Relaxed structures from a DFT study of pyridine adsorbed on GaN(10-10), with one NH2 on each top Ga and one H on each top N

They can include metastable forms and reference structures, such as a clean host or a free molecule. Learned potentials proposed many of the starting structures, and made any amorphous part.

A slab (C5Ga48H41N61), relaxed in r2SCAN+rVV10 with the first 72 atoms held:
155
Lattice="10.8451 0 0 -4.9375 9.0948 0 0 0 35" pbc="T T F"
H 2.153 0.94 5
H 4.947 2.454 5.001
H 7.739 3.969 5
H -0.313 5.485 5.001
H 2.476 7.003 5
H 5.271 8.517 5.001
H 4.32 0.944 5.148
H 7.113 2.458 5.148
H -0.94 3.975 5.149
H 1.854 5.49 5.149
H 4.644 7.007 5.148
H -3.407 8.523 5.148
N 1.445 0.383 5.471
N 4.237 1.899 5.471
N 7.03 3.414 5.471
N -1.023 4.93 5.472
N 1.769 6.446 5.472
N 4.561 7.962 5.471
H 8.385 1.216 6.479
H 0.332 2.733 6.479
H 3.125 4.248 6.479
H 5.918 5.764 6.479
H -2.135 7.279 6.479
H 0.656 8.796 6.479
Ga 1.394 0.711 7.309
Ga 4.186 2.227 7.309
Ga 6.979 3.743 7.309
Ga -1.074 5.258 7.309
Ga 1.718 6.775 7.31
Ga 4.51 8.29 7.309
N 8.537 0.934 7.448
N 0.484 2.45 7.448
N 3.276 3.966 7.448
N 6.068 5.481 7.448
N -1.985 6.997 7.448
N 0.807 8.513 7.448
Ga 6.809 0.778 8.312
N 3.084 0.95 8.274
Ga -1.244 2.294 8.312
N 5.876 2.466 8.274
Ga 1.548 3.81 8.312
N 8.668 3.982 8.274
Ga 4.341 5.326 8.312
N 0.615 5.498 8.275
Ga -3.712 6.841 8.312
N 3.407 7.013 8.274
Ga -0.92 8.357 8.312
N 6.199 8.529 8.274
N 7.122 0.198 10.128
Ga 2.789 1.514 10.105
N -0.93 1.714 10.127
Ga 5.582 3.03 10.106
N 1.862 3.23 10.127
Ga 8.374 4.546 10.106
N 4.654 4.745 10.127
Ga 0.321 6.062 10.106
N -3.399 6.261 10.127
Ga 3.113 7.577 10.106
N -0.607 7.777 10.128
Ga 5.905 9.093 10.105
Ga 5.421 0.001 11.048
N 1.697 0.198 11.031
Ga 8.213 1.517 11.047
N 4.489 1.714 11.031
Ga 0.16 3.033 11.048
N 7.282 3.229 11.032
Ga 2.952 4.549 11.048
N -0.771 4.745 11.031
Ga 5.745 6.064 11.048
N 2.021 6.261 11.031
Ga -2.309 7.58 11.048
N 4.813 7.777 11.031
Ga 1.395 0.759 12.862
N 8.515 0.954 12.876
Ga 4.188 2.276 12.862
N 0.463 2.471 12.877
Ga 6.979 3.791 12.865
N 3.256 3.987 12.876
Ga -1.075 5.306 12.864
N 6.048 5.501 12.877
Ga 1.718 6.822 12.864
N -2.006 7.018 12.877
Ga 4.509 8.338 12.862
N 0.787 8.534 12.877
Ga 6.816 0.756 13.801
N 3.099 0.956 13.781
Ga 9.606 2.272 13.798
N 5.889 2.472 13.788
Ga 1.555 3.79 13.797
N -2.165 3.989 13.79
Ga 4.348 5.303 13.8
N 0.626 5.503 13.787
Ga 7.139 6.818 13.798
N 3.419 7.018 13.785
Ga -0.913 8.335 13.798
N 6.211 8.533 13.779
Ga 10.832 0.02 15.595
N 7.111 0.193 15.627
Ga 2.784 1.539 15.596
N 9.899 1.711 15.623
Ga 5.577 3.048 15.607
N 1.855 3.232 15.623
Ga -2.476 4.562 15.611
N 4.646 4.742 15.63
Ga 0.315 6.079 15.608
N 7.437 6.255 15.628
Ga 3.107 7.596 15.603
N -0.617 7.771 15.626
N 1.713 0.182 16.462
N 4.508 1.688 16.482
N 7.303 3.202 16.492
N -0.749 4.718 16.496
N 2.041 6.237 16.485
N 4.835 7.753 16.478
Ga 8.221 1.471 16.601
Ga 0.172 2.984 16.587
Ga 2.958 4.512 16.59
Ga 5.75 6.029 16.589
Ga -2.311 7.556 16.573
Ga 0.49 9.055 16.589
H 1.531 0.558 17.4
H 4.33 2.053 17.423
H 7.126 3.561 17.435
H -0.923 5.069 17.442
H 1.854 6.615 17.421
H 4.653 8.137 17.413
N 8.533 0.775 18.321
N 0.508 2.278 18.301
N 3.272 3.864 18.337
N 6.059 5.401 18.348
N 0.776 8.377 18.328
N -2.053 6.987 18.356
H 7.828 0.075 18.545
H -0.237 1.63 18.558
H 2.573 3.168 18.59
H 5.37 4.688 18.584
H -2.778 6.309 18.588
H 0 7.766 18.583
H 0.53 2.976 19.037
H -2.16 7.748 19.021
H 0.835 9.087 19.05
H 8.52 1.444 19.089
H 3.238 4.578 19.056
H 5.961 6.125 19.054
H 8.253 4.401 19.722
H -0.669 5.895 20.155
C -1.753 4.057 20.324
C -0.676 4.898 20.58
N 9.012 2.802 20.777
C 0.371 4.415 21.354
C -0.817 2.351 21.516
H 1.23 5.04 21.573
C 0.299 3.114 21.835
H 9.947 1.324 21.861
H 1.095 2.691 22.436

A slab (C5Ga48H41N61), relaxed in r2SCAN+rVV10 with the first 72 atoms held:
155
Lattice="10.8451 0 0 -4.9375 9.0948 0 0 0 35" pbc="T T F"
H 2.153 0.94 5
H 4.947 2.454 5.001
H 7.739 3.969 5
H -0.313 5.485 5.001
H 2.476 7.003 5
H 5.271 8.517 5.001
H 4.32 0.944 5.148
H 7.113 2.458 5.148
H -0.94 3.975 5.149
H 1.854 5.49 5.149
H 4.644 7.007 5.148
H -3.407 8.523 5.148
N 1.445 0.383 5.471
N 4.237 1.899 5.471
N 7.03 3.414 5.471
N -1.023 4.93 5.472
N 1.769 6.446 5.472
N 4.561 7.962 5.471
H 8.385 1.216 6.479
H 0.332 2.733 6.479
H 3.125 4.248 6.479
H 5.918 5.764 6.479
H -2.135 7.279 6.479
H 0.656 8.796 6.479
Ga 1.394 0.711 7.309
Ga 4.186 2.227 7.309
Ga 6.979 3.743 7.309
Ga -1.074 5.258 7.309
Ga 1.718 6.775 7.31
Ga 4.51 8.29 7.309
N 8.537 0.934 7.448
N 0.484 2.45 7.448
N 3.276 3.966 7.448
N 6.068 5.481 7.448
N -1.985 6.997 7.448
N 0.807 8.513 7.448
Ga 6.809 0.778 8.312
N 3.084 0.95 8.274
Ga -1.244 2.294 8.312
N 5.876 2.466 8.274
Ga 1.548 3.81 8.312
N 8.668 3.982 8.274
Ga 4.341 5.326 8.312
N 0.615 5.498 8.275
Ga -3.712 6.841 8.312
N 3.407 7.013 8.274
Ga -0.92 8.357 8.312
N 6.199 8.529 8.274
N 7.122 0.198 10.128
Ga 2.789 1.514 10.105
N -0.93 1.714 10.127
Ga 5.582 3.03 10.106
N 1.862 3.23 10.127
Ga 8.374 4.546 10.106
N 4.654 4.745 10.127
Ga 0.321 6.062 10.106
N -3.399 6.261 10.127
Ga 3.113 7.577 10.106
N -0.607 7.777 10.128
Ga 5.905 9.093 10.105
Ga 5.421 0.001 11.048
N 1.697 0.198 11.031
Ga 8.213 1.517 11.047
N 4.489 1.714 11.031
Ga 0.16 3.033 11.048
N 7.282 3.229 11.032
Ga 2.952 4.549 11.048
N -0.771 4.745 11.031
Ga 5.745 6.064 11.048
N 2.021 6.261 11.031
Ga -2.309 7.58 11.048
N 4.813 7.777 11.031
Ga 1.396 0.76 12.864
N 8.517 0.955 12.875
Ga 4.187 2.275 12.864
N 0.463 2.47 12.876
Ga 6.978 3.79 12.865
N 3.255 3.986 12.877
Ga -1.075 5.306 12.863
N 6.048 5.502 12.877
Ga 1.718 6.822 12.862
N -2.006 7.018 12.877
Ga 4.511 8.339 12.862
N 0.787 8.534 12.877
Ga 6.817 0.758 13.798
N 3.097 0.957 13.788
Ga 9.608 2.272 13.799
N 5.887 2.472 13.789
Ga 1.555 3.787 13.798
N -2.165 3.987 13.787
Ga 4.348 5.303 13.798
N 0.627 5.502 13.782
Ga 7.14 6.819 13.8
N 3.422 7.018 13.781
Ga -0.914 8.336 13.798
N -4.632 8.535 13.785
Ga -0.01 0.021 15.602
N 7.114 0.199 15.623
Ga 2.785 1.533 15.608
N 9.906 1.713 15.626
Ga 5.578 3.046 15.611
N 1.853 3.225 15.627
Ga -2.477 4.562 15.607
N 4.645 4.738 15.627
Ga 0.313 6.083 15.599
N 7.436 6.255 15.63
Ga 3.106 7.601 15.596
N -0.621 7.774 15.625
N 1.716 0.175 16.485
N 4.511 1.686 16.495
N 7.304 3.203 16.492
N -0.75 4.723 16.483
N 2.04 6.242 16.468
N 4.833 7.755 16.475
Ga 8.223 1.475 16.599
Ga 0.166 2.995 16.591
Ga 2.953 4.52 16.578
Ga 5.748 6.029 16.584
Ga -2.305 7.542 16.588
Ga 0.496 9.049 16.589
H 1.536 0.539 17.427
H 4.336 2.042 17.44
H 7.119 3.576 17.43
H -0.928 5.093 17.423
H 1.855 6.623 17.403
H 4.658 8.126 17.415
N 8.552 0.792 18.323
N 0.466 2.354 18.344
N 3.217 3.907 18.347
N 6.019 5.371 18.334
N -2.001 6.896 18.336
N 0.824 8.336 18.302
H 7.874 0.059 18.527
H -0.248 1.663 18.577
H 2.493 3.219 18.557
H 5.245 4.752 18.571
H -2.711 6.215 18.599
H 0.079 7.695 18.57
H 3.11 4.643 19.038
H 6.035 6.092 19.048
H 0.889 9.025 19.042
H 8.436 1.458 19.083
H 0.389 3.077 19.054
H -2.008 7.612 19.055
H 5.883 3.106 19.922
H 3.601 2.238 20.312
C 5.735 2.193 20.493
C 4.452 1.706 20.717
N 6.841 1.592 20.941
C 4.307 0.531 21.442
H 3.323 0.12 21.636
C 6.685 0.462 21.634
C 0.51 8.988 21.909
H 2.661 9.08 21.98
H 0.447 8.064 22.472

A slab (C5Ga48H41N61), relaxed in r2SCAN+rVV10 with the first 72 atoms held:
155
Lattice="10.8451 0 0 -4.9375 9.0948 0 0 0 35" pbc="T T F"
H 2.153 0.94 5
H 4.947 2.454 5.001
H 7.739 3.969 5
H -0.313 5.485 5.001
H 2.476 7.003 5
H 5.271 8.517 5.001
H 4.32 0.944 5.148
H 7.113 2.458 5.148
H -0.94 3.975 5.149
H 1.854 5.49 5.149
H 4.644 7.007 5.148
H -3.407 8.523 5.148
N 1.445 0.383 5.471
N 4.237 1.899 5.471
N 7.03 3.414 5.471
N -1.023 4.93 5.472
N 1.769 6.446 5.472
N 4.561 7.962 5.471
H 8.385 1.216 6.479
H 0.332 2.733 6.479
H 3.125 4.248 6.479
H 5.918 5.764 6.479
H -2.135 7.279 6.479
H 0.656 8.796 6.479
Ga 1.394 0.711 7.309
Ga 4.186 2.227 7.309
Ga 6.979 3.743 7.309
Ga -1.074 5.258 7.309
Ga 1.718 6.775 7.31
Ga 4.51 8.29 7.309
N 8.537 0.934 7.448
N 0.484 2.45 7.448
N 3.276 3.966 7.448
N 6.068 5.481 7.448
N -1.985 6.997 7.448
N 0.807 8.513 7.448
Ga 6.809 0.778 8.312
N 3.084 0.95 8.274
Ga -1.244 2.294 8.312
N 5.876 2.466 8.274
Ga 1.548 3.81 8.312
N 8.668 3.982 8.274
Ga 4.341 5.326 8.312
N 0.615 5.498 8.275
Ga -3.712 6.841 8.312
N 3.407 7.013 8.274
Ga -0.92 8.357 8.312
N 6.199 8.529 8.274
N 7.122 0.198 10.128
Ga 2.789 1.514 10.105
N -0.93 1.714 10.127
Ga 5.582 3.03 10.106
N 1.862 3.23 10.127
Ga 8.374 4.546 10.106
N 4.654 4.745 10.127
Ga 0.321 6.062 10.106
N -3.399 6.261 10.127
Ga 3.113 7.577 10.106
N -0.607 7.777 10.128
Ga 5.905 9.093 10.105
Ga 5.421 0.001 11.048
N 1.697 0.198 11.031
Ga 8.213 1.517 11.047
N 4.489 1.714 11.031
Ga 0.16 3.033 11.048
N 7.282 3.229 11.032
Ga 2.952 4.549 11.048
N -0.771 4.745 11.031
Ga 5.745 6.064 11.048
N 2.021 6.261 11.031
Ga -2.309 7.58 11.048
N 4.813 7.777 11.031
Ga 1.393 0.759 12.864
N 8.515 0.953 12.876
Ga 4.185 2.274 12.864
N 0.462 2.47 12.877
Ga 6.977 3.79 12.862
N 3.255 3.986 12.876
Ga -1.074 5.306 12.862
N 6.046 5.501 12.876
Ga 1.719 6.823 12.863
N -2.007 7.018 12.877
Ga 4.51 8.338 12.864
N 0.787 8.534 12.877
Ga 6.816 0.755 13.8
N 3.094 0.955 13.787
Ga 9.607 2.27 13.798
N 5.887 2.469 13.784
Ga 1.555 3.787 13.798
N 8.68 3.985 13.78
Ga 4.346 5.303 13.799
N 0.629 5.503 13.782
Ga 7.137 6.82 13.799
N 3.42 7.019 13.787
Ga -0.915 8.336 13.798
N -4.634 8.536 13.79
Ga -0.009 0.014 15.611
N 7.114 0.193 15.63
Ga 2.783 1.531 15.607
N 9.905 1.707 15.628
Ga 5.574 3.048 15.602
N 1.85 3.223 15.627
Ga 8.362 4.567 15.595
N 4.64 4.739 15.625
Ga 0.314 6.085 15.598
N 7.43 6.258 15.624
Ga 3.107 7.595 15.607
N -0.617 7.778 15.625
N 1.718 0.171 16.495
N 4.509 1.689 16.484
N 7.302 3.205 16.477
N -0.757 4.729 16.464
N 2.039 6.235 16.483
N 4.833 7.748 16.492
Ga 8.217 1.481 16.588
Ga 0.158 3.008 16.574
Ga 2.958 4.507 16.589
Ga 5.751 6.016 16.599
Ga -2.3 7.532 16.589
Ga 0.488 9.058 16.591
H 1.543 0.524 17.441
H 4.321 2.067 17.421
H 7.121 3.589 17.412
H -0.939 5.103 17.403
H 1.861 6.601 17.424
H 4.657 8.105 17.436
N 8.523 0.857 18.349
N 3.245 3.828 18.327
N 6.058 5.315 18.318
N -1.974 6.831 18.308
N 0.799 8.408 18.336
N 0.418 2.433 18.355
H 5.358 4.606 18.528
H 7.837 0.14 18.584
H -0.315 1.763 18.589
H 2.473 3.213 18.583
H -2.718 6.179 18.56
H 0.096 7.715 18.588
H 0.322 3.193 19.022
H 3.305 4.538 19.049
H -1.963 7.53 19.044
H 5.705 0.027 19.057
H 8.417 1.582 19.053
H 6.014 5.986 19.084
H 5.716 8.968 19.703
H 1.757 1.307 20.228
C -4.318 8.591 20.323
C 1.709 0.303 20.632
N 6.4 7.331 20.749
C -2.222 8.872 21.431
C -3.466 6.837 21.511
H 3.582 0.374 21.691
H 7.259 5.806 21.83
C -2.343 7.564 21.882
H -1.579 7.109 22.5

A slab (C5Ga48H41N61), relaxed in r2SCAN+rVV10 with the first 72 atoms held:
155
Lattice="10.8451 0 0 -4.9375 9.0948 0 0 0 35" pbc="T T F"
H 2.153 0.94 5
H 4.947 2.454 5.001
H 7.739 3.969 5
H -0.313 5.485 5.001
H 2.476 7.003 5
H 5.271 8.517 5.001
H 4.32 0.944 5.148
H 7.113 2.458 5.148
H -0.94 3.975 5.149
H 1.854 5.49 5.149
H 4.644 7.007 5.148
H -3.407 8.523 5.148
N 1.445 0.383 5.471
N 4.237 1.899 5.471
N 7.03 3.414 5.471
N -1.023 4.93 5.472
N 1.769 6.446 5.472
N 4.561 7.962 5.471
H 8.385 1.216 6.479
H 0.332 2.733 6.479
H 3.125 4.248 6.479
H 5.918 5.764 6.479
H -2.135 7.279 6.479
H 0.656 8.796 6.479
Ga 1.394 0.711 7.309
Ga 4.186 2.227 7.309
Ga 6.979 3.743 7.309
Ga -1.074 5.258 7.309
Ga 1.718 6.775 7.31
Ga 4.51 8.29 7.309
N 8.537 0.934 7.448
N 0.484 2.45 7.448
N 3.276 3.966 7.448
N 6.068 5.481 7.448
N -1.985 6.997 7.448
N 0.807 8.513 7.448
Ga 6.809 0.778 8.312
N 3.084 0.95 8.274
Ga -1.244 2.294 8.312
N 5.876 2.466 8.274
Ga 1.548 3.81 8.312
N 8.668 3.982 8.274
Ga 4.341 5.326 8.312
N 0.615 5.498 8.275
Ga -3.712 6.841 8.312
N 3.407 7.013 8.274
Ga -0.92 8.357 8.312
N 6.199 8.529 8.274
N 7.122 0.198 10.128
Ga 2.789 1.514 10.105
N -0.93 1.714 10.127
Ga 5.582 3.03 10.106
N 1.862 3.23 10.127
Ga 8.374 4.546 10.106
N 4.654 4.745 10.127
Ga 0.321 6.062 10.106
N -3.399 6.261 10.127
Ga 3.113 7.577 10.106
N -0.607 7.777 10.128
Ga 5.905 9.093 10.105
Ga 5.421 0.001 11.048
N 1.697 0.198 11.031
Ga 8.213 1.517 11.047
N 4.489 1.714 11.031
Ga 0.16 3.033 11.048
N 7.282 3.229 11.032
Ga 2.952 4.549 11.048
N -0.771 4.745 11.031
Ga 5.745 6.064 11.048
N 2.021 6.261 11.031
Ga -2.309 7.58 11.048
N 4.813 7.777 11.031
Ga 1.395 0.76 12.862
N 8.516 0.955 12.876
Ga 4.186 2.275 12.864
N 0.463 2.471 12.877
Ga 6.978 3.791 12.865
N 3.254 3.985 12.877
Ga -1.076 5.306 12.864
N 6.047 5.502 12.877
Ga 1.717 6.822 12.862
N -2.006 7.017 12.876
Ga 4.51 8.338 12.862
N 0.785 8.533 12.876
Ga 6.815 0.757 13.797
N 3.096 0.956 13.787
Ga 9.607 2.273 13.798
N 5.888 2.472 13.789
Ga 1.555 3.787 13.801
N 8.678 3.987 13.788
Ga 4.346 5.302 13.798
N 0.626 5.502 13.784
Ga 7.139 6.819 13.798
N 3.419 7.017 13.78
Ga -0.915 8.335 13.8
N -4.632 8.535 13.782
Ga -0.01 0.023 15.597
N 7.109 0.195 15.622
Ga 2.782 1.533 15.606
N 9.905 1.715 15.625
Ga 5.576 3.046 15.61
N 1.852 3.226 15.631
Ga 8.367 4.562 15.609
N 4.644 4.738 15.628
Ga 0.314 6.08 15.603
N 7.435 6.255 15.626
Ga 3.102 7.598 15.596
N -0.621 7.771 15.627
N 1.714 0.174 16.482
N 4.509 1.686 16.49
N 7.302 3.201 16.496
N -0.753 4.723 16.486
N 2.042 6.236 16.476
N 4.829 7.76 16.465
Ga 8.222 1.468 16.59
Ga 0.164 2.995 16.593
Ga 2.957 4.513 16.589
Ga 5.743 6.038 16.575
Ga -2.306 7.541 16.589
Ga 0.491 9.051 16.589
H 1.534 0.54 17.422
H 4.336 2.044 17.434
H 7.124 3.555 17.441
H -0.935 5.097 17.423
H 1.855 6.623 17.409
H 4.653 8.131 17.405
N 8.563 0.77 18.307
N 0.473 2.347 18.339
N 6.01 5.45 18.349
N -2.018 6.876 18.333
N 0.814 8.344 18.303
N 3.258 3.889 18.351
H 7.867 0.067 18.552
H -0.237 1.661 18.591
H 2.562 3.182 18.585
H 5.287 4.77 18.582
H -2.775 6.239 18.579
H 0.08 7.698 18.584
H 5.917 6.199 19.029
H 8.53 1.455 19.055
H 0.445 3.063 19.057
H 3.156 4.618 19.052
H -2.003 7.59 19.054
H 0.917 9.019 19.053
H 5.224 2.999 19.969
H 7.373 4.263 20.096
C 6.081 2.598 20.501
C 7.279 3.297 20.58
H 5.07 0.793 21.101
C 6 1.357 21.124
C 8.338 2.721 21.27
H -1.556 3.231 21.365
N 7.013 0.782 21.774
C 8.158 1.465 21.839
H 8.971 0.981 22.373

A slab (C5Ga48H41N61), relaxed in r2SCAN+rVV10 with the first 72 atoms held:
155
Lattice="10.8451 0 0 -4.9375 9.0948 0 0 0 35" pbc="T T F"
H 2.153 0.94 5
H 4.947 2.454 5.001
H 7.739 3.969 5
H -0.313 5.485 5.001
H 2.476 7.003 5
H 5.271 8.517 5.001
H 4.32 0.944 5.148
H 7.113 2.458 5.148
H -0.94 3.975 5.149
H 1.854 5.49 5.149
H 4.644 7.007 5.148
H -3.407 8.523 5.148
N 1.445 0.383 5.471
N 4.237 1.899 5.471
N 7.03 3.414 5.471
N -1.023 4.93 5.472
N 1.769 6.446 5.472
N 4.561 7.962 5.471
H 8.385 1.216 6.479
H 0.332 2.733 6.479
H 3.125 4.248 6.479
H 5.918 5.764 6.479
H -2.135 7.279 6.479
H 0.656 8.796 6.479
Ga 1.394 0.711 7.309
Ga 4.186 2.227 7.309
Ga 6.979 3.743 7.309
Ga -1.074 5.258 7.309
Ga 1.718 6.775 7.31
Ga 4.51 8.29 7.309
N 8.537 0.934 7.448
N 0.484 2.45 7.448
N 3.276 3.966 7.448
N 6.068 5.481 7.448
N -1.985 6.997 7.448
N 0.807 8.513 7.448
Ga 6.809 0.778 8.312
N 3.084 0.95 8.274
Ga -1.244 2.294 8.312
N 5.876 2.466 8.274
Ga 1.548 3.81 8.312
N 8.668 3.982 8.274
Ga 4.341 5.326 8.312
N 0.615 5.498 8.275
Ga -3.712 6.841 8.312
N 3.407 7.013 8.274
Ga -0.92 8.357 8.312
N 6.199 8.529 8.274
N 7.122 0.198 10.128
Ga 2.789 1.514 10.105
N -0.93 1.714 10.127
Ga 5.582 3.03 10.106
N 1.862 3.23 10.127
Ga 8.374 4.546 10.106
N 4.654 4.745 10.127
Ga 0.321 6.062 10.106
N -3.399 6.261 10.127
Ga 3.113 7.577 10.106
N -0.607 7.777 10.128
Ga 5.905 9.093 10.105
Ga 5.421 0.001 11.048
N 1.697 0.198 11.031
Ga 8.213 1.517 11.047
N 4.489 1.714 11.031
Ga 0.16 3.033 11.048
N 7.282 3.229 11.032
Ga 2.952 4.549 11.048
N -0.771 4.745 11.031
Ga 5.745 6.064 11.048
N 2.021 6.261 11.031
Ga -2.309 7.58 11.048
N 4.813 7.777 11.031
Ga 1.397 0.759 12.86
N 8.519 0.956 12.873
Ga 4.184 2.276 12.859
N 0.466 2.472 12.873
Ga 6.98 3.792 12.865
N 3.258 3.989 12.881
Ga -1.075 5.307 12.866
N 6.05 5.504 12.886
Ga 1.717 6.821 12.861
N -2.007 7.018 12.885
Ga 4.511 8.336 12.861
N 0.785 8.531 12.873
Ga 6.814 0.759 13.787
N 3.097 0.956 13.782
Ga -1.237 2.281 13.79
N 5.882 2.472 13.772
Ga 1.556 3.79 13.8
N -2.167 3.996 13.795
Ga 4.35 5.301 13.81
N 0.626 5.504 13.788
Ga 7.144 6.814 13.817
N 3.42 7.013 13.777
Ga -0.911 8.337 13.802
N -4.627 8.528 13.773
Ga -0.006 0.03 15.578
N 7.111 0.187 15.604
Ga 2.784 1.541 15.598
N -0.93 1.719 15.607
Ga 5.581 3.041 15.595
N 1.853 3.233 15.626
Ga 8.367 4.551 15.63
Ga 0.318 6.08 15.608
Ga 3.099 7.596 15.588
N -0.61 7.775 15.633
N 4.656 4.747 15.655
N 7.443 6.254 15.676
N 7.306 3.175 16.448
N 4.825 7.772 16.447
N 1.707 0.187 16.459
N 4.509 1.686 16.476
N -0.748 4.728 16.498
N 2.048 6.234 16.483
Ga 8.231 1.463 16.555
Ga 0.166 2.994 16.589
Ga 2.96 4.5 16.608
Ga 5.743 6.064 16.591
Ga -2.292 7.569 16.601
Ga 0.502 9.064 16.584
H 1.534 0.537 17.407
H 4.333 2.066 17.413
H 7.019 3.327 17.437
H -0.926 5.091 17.44
H 1.88 6.607 17.422
H 4.661 8.183 17.374
N 8.583 0.786 18.28
N 0.458 2.345 18.333
N 3.197 3.805 18.341
N 0.9 8.443 18.326
N -1.938 7.123 18.398
N 5.841 5.804 18.499
H 7.842 0.141 18.552
H -0.207 1.609 18.562
H 2.438 3.165 18.57
H 7.696 4.875 18.61
H 0.269 7.704 18.62
H 4.052 6.851 18.744
H -2.791 6.879 18.894
H -1.601 7.95 18.885
H 5.78 0.069 19.039
H 8.617 1.498 19.002
H 0.38 3.042 19.066
H 5.181 3.54 19.104
N 6.204 3.502 19.081
H 3.24 4.5 19.081
C 6.753 4.885 19.173
C 4.86 6.354 19.273
H 6.517 2.964 19.884
C 7.032 5.31 20.584
C 4.878 6.377 20.634
H 7.996 5.056 21.012
H 4.077 6.862 21.173
C 6.072 5.94 21.29
H 6.226 6.181 22.336
